- ScBN2 in No. 25: rev-vdW-DF2 calculated E_g^dir 0.752 eV
- RbK2Mn2F7 in No. 139, +1.5% biaxial strain in the (001) plane: PBE0 (remark: not the ground state) magnetic moment per atom 0.8 Bohr magnetons per atom
- Pt2Si in No. 194, at 3 GPa: GGA-PBE electronic DOS in a window of about ±0.2 eV centered on the Fermi energy 0.403 states/eV per atom
- ScInGa2O6 in No. 164: WC calculated E_g^dir 2.297 eV
- Cs6CoZnCl10 in No. 121, -2.4% uniaxial strain along [110]: GGA-PBEsol atomic volume 33 Å³/atom
- H2NiO2 in No. 164, at 2 GPa: B3LYP calculated E_g 4.6 eV [expt.: H2NiO2 (P-3m1): optical gap 3.7 eV (approximate, p-type, discharged electrode material, optical absorption)]
- Pt2Sb in No. 129: GGA-PBE formation energy from the elements -0.2 eV atom⁻¹
- Ga2AlAs3 in P3m1, +2.4% biaxial strain in the (0001) plane, other dimensions held: GFN1-xTB (tight binding) minimum optical phonon frequency ω_min at the Γ point (imaginary modes negative) 45.89 cm⁻¹